Simulation summary

When the protolysis reaction HfCl4(g) + CH3CH(CH3)OH(g) → Hf(CH3CH(CH3)O)Cl3(g) + HCl(g) is calculated with ωB97X-D3(BJ), the Hf-Cl distance (reacting bond in the first reactant) is 2.31 Å, the Hf-Cl Mayer bond order (reacting bond in the first reactant) is 1.17, the Hirshfeld charge on the Hf in the first reactant is 0.66 e, the H-O distance (reacting bond in the second reactant) is 0.96 Å and the H-O Mayer bond order (reacting bond in the second reactant) is 0.98.
We ran B3LYP-D4/C-PCM with no outer waters on [Mg(C4H3O6)(H2O)4]− in water (octahedral, singlet, ligand bound by 1 alcohol O and 1 alcohol OH, protonated at coordinated alcohol O; ligand, in any protonation state: L-tartrate) and found that its highest harmonic wavenumber is 3844 cm-1.
We ran rev-vdW-DF2 on the band of the symmetric Hf-Cl stretch of Cl bonded to Hf (mixed with the antisymmetric In-O stretch of OH bonded to three In; one mode per cell) at the reacting site after the step O-H* + HfCl4 → O-HfCl3* + HCl on hydroxylated bixbyite In2O3(111) surface with 3.4 bridging OH/nm² (cell area 1.8 nm²) (remark: the product may have lower forms) and found that its mean length of the stretching bonds is 2.407 Å.
We ran r2SCAN+rVV10 on an N atom (in C6H18N3Zr; bonded to 2 C and Zr, and to Hf of the surface; one of 2 alike) of the adsorbed product of the step Zr(NMe2)4 → Zr(NMe2)3* + NMe2* on bare monoclinic-phase HfO2 (-111) substrate (coverage = 0.76/nm2) (remark: the product may have lower forms) and found that its shortest bond length N-C is 1.46 Å, its longest bond length N-C is 1.47 Å, its bond length N-Zr is 2.21 Å, its bond length N-Hf (to the surface) is 2.31 Å and its height above the adsorbate-free surface's top heavy atom is 1.3 Å.
We ran B3LYP-D4/C-PCM with no outer waters on aqueous [Ce(C6H5O3)(H2O)6]²⁺ (dodecahedral, doublet, ligand bound by 1 carbonyl O and 1 phenolic O; ligand, in any protonation state: maltolate) and found that its highest harmonic wavenumber is 3839 cm-1.
When the reactant complex of the gas-phase protolysis NbCl4F + HF → NbCl3F2 + HCl (singlet) is calculated with ωB97X-D3(BJ), the entropy at 298 K and 1 bar relative to the separated reactants is -115.8 J/(mol K) and the total Hirshfeld charge on the first reactant's atoms is -0.12 e.
When Hf on Zr's site in Zr (P63/mmc) is calculated with PBEsol on r2SCAN geometries (remark: not checked against measurements), the solution energy (against bulk Hf) is 0.00 eV.
We ran transition-state theory on rev-vdW-DF2 with r2SCAN+rVV10's prefactor on a single Ge adatom on monolayer 1T-PtS2 (remark: the same calculation in r2SCAN+rVV10 missed its lab check on barriers; only a scale, as the barrier is under 3 kT) and found that its rate per path of hopping in the easiest direction (250 °C) is 1.6e+11 s⁻¹ and its rate per path of hopping in the easiest direction (400 °C) is 2.9e+11 s⁻¹.
We ran r2SCAN+rVV10 on C2/m β-Ga2O3 as a free-standing (010) film of 10 cation layers (2 oxygen per 69 Å² of each face exchanged for 2 chlorine apiece, indices for lattice parameters 12.2, 3.0 and 5.8 Å) (remark: not checked against measurements) and found that its mean bond length of Cl bound to 1 cation (at the surface) is 2.13 Å, its mean Bader charge of Cl bound to 1 cation (at the surface) is -0.57 e, its mean bond length of Cl bound to 2 cations (at the surface) is 2.35 Å, its mean Bader charge of Cl bound to 2 cations (at the surface) is -0.55 e, its mean bond length of O bound to 2 cations (at the surface) is 1.79 Å and its mean Bader charge of O bound to 2 cations (at the surface) is -1.25 e.
We ran LAK on r2SCAN geometries on an O atom (bonded to 2 In, 1 Ga and 1 Zn; 3.56 Å from the defect) at interstitial H (charge +1; as a hydroxyl; nearest metals In at 2.5 Å, In at 2.5 Å, In at 2.6 Å, In at 3.1 Å and Ga at 3.3 Å) in amorphous InGaZnO_x (In/Ga/Zn molar ratio 3/2/1) (remark: such values missed their lab check; a learned potential made the glass; the sign means little, as η is near 1) and found that its quadrupole coupling C_Q of ¹⁷O is -1.91 MHz.
When the transfer of one hydrogen atom from HCHO* to the surface, leaving HCO*, on Mo(110) initially covered with 2.3 Cp rings/nm² (surface cell area 1.75 nm²) is calculated with r2SCAN+rVV10//rev-vdW-DF2 (remark: the same calculation in rev-vdW-DF2 missed its lab check on clean surfaces' barriers; the clean surface's cell may differ in width), the energy of the transition state less that on the clean surface, both relative to the gas is 0.00 eV.
We ran LC-ωPBE-D3(BJ)/SMD//B3LYP-D4 on the aqueous cleavage of the Si-Si bond of Si(SiH3)F2-SiH3 (a cluster model of silicon) by OH⁻ (2 further explicit waters, etchant at 1 mol/L, associative path) (remark: this method missed its lab check; the change with temperature is unreliable) and found that its log10 of the Eyring rate per bond in s⁻¹ (80 °C, 1 mol/L of etchant) is 4.9.
When the transfer of one hydrogen atom from CH3OH* to the surface, leaving CH3O*, on Ru(0001) initially covered with 1.3 Cp rings/nm² (surface cell area 1.59 nm²) is calculated with harmonic transition-state theory on r2SCAN+rVV10//rev-vdW-DF2 (remark: the same calculation in rev-vdW-DF2 missed its lab check on clean surfaces' barriers; any barrier to entering the layer is left out), the log10 of the reaction probability per collision from the gas (300 °C, if the layer doesn't block it) is -0.6.
We ran LAK on r2SCAN geometries on a Zn atom (bonded to 4 O; 3.10 Å from the defect) at an O vacancy with one H 2.8 Å away (charge -1; as H on metal; the missing O was bonded to 1 Ga and 2 Zn; the metals nearest to the vacant site are Zn at 1.5 Å, Ga at 1.6 Å, Zn at 1.9 Å, Zn at 3.2 Å and Zn at 3.5 Å) in a-GaZnO (Ga:Zn = 1:5) (remark: such values missed their lab check; a learned potential made the glass; metals trap two of the electrons, and in HSE06 such forms are almost never as stable as charge +1) and found that its quadrupole coupling C_Q of ⁶⁷Zn is -17.9 MHz.
We ran HSE06-D3(BJ)//r2SCAN+rVV10 on the reaction O-GaMe2* + N2O → O-GaMe(OMe)* + N2 (oxidant's insertion; following O-H* + GaMe3 → O-GaMe2* + CH4; the grafted Ga is bonded to one O and one OH of the surface) on α-cristobalite SiO2(101) with 4.9 single silanols per nm² (1.63 nm² cell) and found that its lowest unoccupied level of the slab (after the step, with any gaseous product gone, relative to vacuum) is -1.22 eV.
We ran r2SCAN+rVV10 on the band of the symmetric Rh-F stretch of F bonded to three Rh (one mode per cell) at the reacting site after the step MoF6 → MoF5* + F* on adsorbate-free Rh(111) (cell area 1.0 nm²) (remark: not checked against measurements; the product may have lower forms) and found that its infrared intensity (per cell, field normal to the surface) is 5.5 km/mol.
We ran DFT-HSE06 on a pair made of a hafnium dopant on a silicon site and an aluminum dopant on a silicon site in beta-trisilicon tetranitride (charge 0, spin 1/2, about Cs symmetry, nucleus: Si with 4 N at 1.71 to 1.72 Å, 1.72 Å from the atom with the most spin) and found that its net spin on the atom (in its Voronoi cell) is 0.005 electrons, its net s spin on the atom (in its PAW sphere) is -0.003 electrons, its net p spin on the atom (in its PAW sphere) is -0.006 electrons and its net d spin on the atom (in its PAW sphere) is 0.008 electrons.
We ran DFT-r2SCAN on solute Pt atoms in zirconium(IV) carbide (Fm-3m, no. 225) (element-rich limits at μ_i = μ_i(pure element) or where a vacancy formation energy reaches zero, other compounds neglected) (remark: this method missed its lab check) and found that its equilibrium activation energy of diffusion by C vacancies, from its most stable site (Zr-rich) is 3.29 eV and its equilibrium activation energy of diffusion by C vacancies, from its most stable site (C-rich) is 4.65 eV.
We ran DFT-r2SCAN on planar-constrained hexagonal h-ZnO with 4.17% of the cations replaced by Li and 4.17% by Y (zero pressure, one Zn44Li2Y2O48 SQS) (remark: not checked against measurements) and found that its energy relative to the wurtzite phase is 96.7 meV per formula unit.
When an O atom (bonded to 2 Ga and 1 Zn; 2.98 Å from the defect) at an O vacancy (charge +2; the missing O was bonded to 2 Ga and 1 Zn; nearest metals Zn at 1.9 Å, Ga at 1.9 Å, Ga at 3.0 Å, Zn at 3.3 Å and Ga at 3.5 Å) in amorphous Ga-Zn oxide (Ga:Zn = 2:1) is calculated with DFT-r2SCAN (remark: such values missed their lab check; a learned potential made the glass), the quadrupole coupling C_Q of ¹⁷O is 3.29 MHz and the field-gradient asymmetry η is 0.77.
When a pair made of an oxygen vacancy and a zirconium dopant on a lanthanum site in hexagonal lanthanum sesquioxide (charge 0, spin 1/2, on the O site with 4 La at a mean 2.39 Å, about Cs symmetry, nucleus: Zr with 4 O at 2.06 to 2.24 Å, part of the defect and with the most spin) is calculated with DFT-HSE06 (remark: this charge is never the stable one), the net spin on the atom (in its Voronoi cell) is 0.122 electrons, the net s spin on the atom (in its PAW sphere) is -0.003 electrons, the net p spin on the atom (in its PAW sphere) is 0.002 electrons and the net d spin on the atom (in its PAW sphere) is 0.052 electrons.
When a C atom (in C2H7NSi; bonded to 3 H and N; one of 2 alike) of the adsorbed product of the step O-H* + O-SiH(NMe2)2* → (O)2SiH(NMe2)* + HNMe2 (earlier: SiH(NMe2)3 binds at O-H and loses NMe2 as HNMe2) on α-Al2O3 (0001) (hydroxylated, bridging OH: 15.3 nm⁻²) (coverage = 0.73/nm2) is calculated with r2SCAN ΔSCF on r2SCAN+rVV10 geometries (remark: its lab check passed, but had no case like this; the product may have lower forms), the core-level C 1s binding energy (from the vacuum level of the adsorbate-free surface, calibrated to one measured line) is 289.76 eV.
We ran B3LYP-D4/C-PCM with 12 explicit outer waters on [Cu(C6H5N3)2(H2O)4]²⁺(aq) (octahedral, doublet, ligand bound by 2 ring N, protonated at ring N ×2; ligand, in any protonation state: benzotriazole) and found that its mean bond length from Cu to the ligand's ring N is 2.016 Å, its mean bond length from Cu to water is 2.239 Å, its number of hydrogen bonds donated to the outer waters is 10 and its number of hydrogen bonds accepted from the outer waters is 4.
We ran DFT-r2SCAN on a-In-Zn-O (In:Zn = 1:3) containing an O_i defect (net defect charge -1, oxygen forming bonds of 1.99 and 2.07 Å to zinc and 2.32 Å to indium) (remark: a learned potential made the glass) and found that its Bader charge of that O is -0.97 e.
When a Zn atom (bonded to 5 O at 1.97 to 2.20 Å) in amorphous InGaZnO_x (In/Ga/Zn molar ratio 1/3/2) (quenched, defect-free, sample ID 6) is calculated with LAK on r2SCAN geometries (remark: such values missed their lab check; a learned potential made the glass), the quadrupole coupling C_Q of ⁶⁷Zn is 16.0 MHz.
We ran harmonic transition-state theory on rev-vdW-DF2 on the reaction SiH4* → SiH3* + H* on Si-terminated NbSi2(10-12) precovered with 5.2 I per nm² (1.53 nm² cell) (remark: this method missed its lab check on clean surfaces' barriers; the surface itself rearranges; the layer rearranges into a higher form than its reference, and a lower one may exist) and found that its log10 of the reaction probability per collision from the gas (300 °C, if the layer doesn't block it) is -1.4.
When C2 on the Al/Ru-terminated (110) surface of RuAl is calculated with optB88-vdW//rev-vdW-DF2 (remark: the same calculation in rev-vdW-DF2 missed its lab check), the formation energy (against CH4(g) and H2(g)) is 3.24 eV.
When the recoil ejection of F from the surface of initially adsorbate-free W(110) slab with F added at an areal density of 21.2 nm⁻² (outermost F atom with 1 F-W bond to the surface, recoil along the outward surface normal, 0.85 nm² cell, 0 K) is calculated with r2SCAN molecular dynamics (remark: not checked against measurements), the outward kinetic energy left to the F once it has escaped (estimated after a recoil of 6.779 eV) is 0.22 eV and the outward kinetic energy left to the F once it has escaped (estimated after a recoil of 9.238 eV) is 2.73 eV.
When a Cl atom (in Cl4Si2; bonded to Si; one of 2 alike) of reacted Si2Cl6 (split into Cl4Si2 (on Al and N) and 2 × Cl (on Al)) on clean AlN(10-10) (coverage = 1.08/nm2) is calculated with PBEsol ΔSCF on r2SCAN+rVV10 geometries (remark: its lab check passed, but had no case like this; other products may be lower), the core-level Cl 2p3/2 binding energy (from the vacuum level of the adsorbate-free surface, calibrated to one measured line) is 205.01 eV.
We ran RPBE molecular dynamics on one impact of a neutral 15 eV Ar atom on GaN(0001), with three Cl for every four top Ga atoms (incident along the normal, aimed at a point 0.1 Å from the highest atom, which is Cl, on a line that passes 0.13 Å from Cl 2.1 Å above the top and 0.40 Å from Ga at the top, slab at 0 K) (remark: not checked against measurements; one trajectory, not a mean) and found that its number of the slab's bonds left broken (between the atoms that remain, after relaxing) is 6 and its number of new bonds in the slab (between the atoms that remain, after relaxing) is 4.
We ran r2SCAN + T-matrix and Boltzmann transport on a cadmium dopant on an indium site in cubic indium monoarsenide (F-43m, no. 216) (q = -1, no scattering by free electrons or holes) (remark: this method missed its lab check on dopants that give free carriers; the defect's scattering is probably a little low; the host's gap nearly or wholly closes in this functional) and found that its threshold defect concentration (lowering the lattice thermal conductivity at 300 K by 10%) is 4.2e+19 cm⁻³.
When an Al atom (bonded to 1 H at 1.78 Å, 3 O at 1.83 to 2.17 Å and 1 N at 1.91 Å; 1.9 Å from the defect's centre; 1.1 Å into the amorphous Al2O3 from the interface at the N face (000-1) of Al0.25Ga0.75N) at an O vacancy (charge 0; 1.7 Å into the amorphous Al2O3 from the interface at the N face (000-1) of Al0.25Ga0.75N) in a stack of Al2O3 on (0001)-oriented Al0.25Ga0.75N is calculated with DFT-HSE06 (remark: one small model of the interface; the glass has partly ordered; atoms move off their sites; a bond of the stack has broken), the intrinsic-atomic-orbital (IAO) charge of Al (ground state) is 1.16 e.